DFT results

Crystal	Case	Theory	Remark	Unit-cell dimension a [Å]
cubic zinc blende Al0.75Sc0.25N with P replacing 2.08% of the anions	no applied stress, one SQS realization with cell contents Al36Sc12PN47	DFT-LDA	not checked against measurements	4.478